Calculated properties

Ba2PbSrO4 [P4/mmm]; HSE03 (remark: doubtful: the cell and its end members may not have kept one structure); mixing enthalpy with respect to Pm-3m Ba3SrO4 and Pm-3m Pb3SrO4 -14.54 meV atom⁻¹